According to r2SCAN, Sr3ZrHfTiO9 in Amm2 (+1.5% biaxial strain in the (100) plane) has a calculated band-gap energy of 2.97 eV.
At the LDA level, Cu2Co2PAs in P4mm shows a calculated band-gap energy of 0.00 eV.
In the lab, GaP0.5As0.5 (alloy, F-43m) shows a band gap of 2.05 eV. According to GW (G0W0 from PBEsol), CuPt-ordered Ga2PAs has a calculated band-gap energy of 1.79 eV.
According to B3PW91, InAlAsSb in Pm (+1.5% uniaxial strain along [100]) (remark: doubtful: the run may have ended in a false, metastable or unconverged electronic or spin state) has a calculated band-gap energy of 0.30 eV.
At the vdW-DF-C09 level, AlScInN3 in C2/m (C2 order with 57% unlike pairs) shows a calculated band-gap energy of 1.93 eV.
According to PBE, MoNbCN in Pm has a calculated band-gap energy of 0.00 eV.
At the r²SCAN+rVV10 level, AgCrTe2 in R3m shows a calculated band-gap energy of 0.00 eV.
At the RPBE level, GaScBN3 in P3m1 shows a calculated band-gap energy of 2.25 eV.